First-principles data

Q: What does r2SCAN+SOC give for LaPt2PdSi2 (P-3m1)?
A: The electronic density of states near the Fermi level (within about 0.2 eV) is 0.377 states/eV per atom.

Task: estimate the SevenNet-l3i5 (machine-learned potential) result for Be2SeTe (I-42d).
Answer: G_VRH 35.07 GPa, Young's modulus (Voigt–Reuss–Hill average) 87.16 GPa, C11 89.14 GPa, C12 39.56 GPa, C13 40.18 GPa and C33 90.10 GPa

Task: estimate the PBEsol result for InCu3Au4Sn4 (C2/m).
Answer: ΘD (elastic) 180.6 K

Task: estimate the SCAN+rVV10 result for a bismuth substitutional on antimony (Bi(Sb)) in Sr2Rh5Sb4 (Fmmm) (1 in 12).
Answer: electronic density of states near the Fermi level (within about 0.4 eV) 0.509 states/eV per atom

Task: estimate the HSE06 result for the (001) surface of Ti3Cu2O (P4132) (5.0 Å film).
Answer: electronic density of states near the Fermi level (within about 0.2 eV) 0.448 states/eV per atom

Task: estimate the HSE06 result for NbFePd14 (P4/mmm).
Answer: electronic density of states near the Fermi level (within about 0.4 eV) 0.558 states/eV per atom, spin polarization ratio near the Fermi energy -28.09 % and max. atomic spin moment ms 3.868 Bohr magnetons

Q: What does HSE12s give for the (001) face of WSTe (F-43m) (15.2 Å film) (remark: doubtful: it includes the strain energy of another functional's geometry)?
A: The E_surf is 0.38 J/m2.

Task: estimate the PBEsol result for a neutral H interstitial in RaSr2F6 (I4/mmm) (36-atom cell, from the pure elements).
Answer: formation energy 2.29 eV

Q: What does optB88-vdW give for Pt2Te3 (R-3m)?
A: The electronic density of states near the Fermi level (within about 0.4 eV) is 0.320 states/eV per atom.

Q: What does r2SCAN give for the (100) face of VCr7 (I4/mmm) (6.0 Å film)?
A: The E_vac − EF is 4.96 eV.

Task: estimate the LDA result for the (100) face of HgP2 (Pna2_1) (19.6 Å film).
Answer: electron affinity (EA) 3.89 eV

Task: estimate the LDA result for Co6BSnPb (F-43m).
Answer: electronic density of states near the Fermi level (within about 0.4 eV) 1.443 states/eV per atom, spin polarization ratio near the Fermi energy -41.36 % and max. atomic spin moment ms 0.541 Bohr magnetons

Q: What does r2SCAN+rVV10 give for a zinc substitutional on silicon (Zn(Si)) in thortveitite-type Sc2Si2O7 (1 in 8)?
A: The substitution energy is 9.27 eV.

Task: estimate the r2SCAN result for a gold substitutional on copper (Au(Cu)) (site 2 of 2) in Cu3In (I4/mmm) (1 in 24).
Answer: electronic density of states near the Fermi level (within about 0.4 eV) 0.267 states/eV per atom

Task: estimate the PET-OMAD-S (machine-learned potential) result for a neutral Rh vacancy in YRhBC (P4/nmm) (32-atom cell, from the pure elements).
Answer: formation energy 1.08 eV

Task: estimate the MACE-MPA-0 (machine-learned potential) result for a neutral Si vacancy (3-fold site) in Sc3Si5 (P31m) (24-atom cell, Sc-rich).
Answer: formation energy -0.24 eV